Computed values

Formula, System, Theory, Remark, Force opposing the fragment's departure at 14.8 fs [eV/Å], Force opposing the fragment's departure at 29.8 fs [eV/Å], Force opposing the fragment's departure at 46.3 fs [eV/Å], Force opposing the fragment's departure at 65.8 fs [eV/Å], Force opposing the fragment's departure at 89.49 fs [eV/Å], Force opposing the fragment's departure at 117.97 fs [eV/Å]
"rearranged form of bare monoclinic HfO2(001), then modified (added HCl: 5.7 per nm²)", "recoil ejection of HfCl from the surface, simulated at 0 K in a 1.06 nm² cell, one trajectory: HfCl (5 Hf-O and 1 Hf-Cl bonds to the surface, Hf 2.21 Å below the highest atom) kicked as a whole along the outward normal with 15.44 eV, the departing fragment being the kicked atoms plus any ligands held on them, less any that have broken away", r2SCAN molecular dynamics, "may be off, as the trajectory didn't conserve energy well", 5.93, 4.82, 4.17, 4.76, 3.49, 4.11